DFT results

With PET-OMat-S (machine-learned potential), we obtain for SiC (carborundum) (P63/mmc) a ΔE (vs. R3m phase) of 787.8 meV atom⁻¹.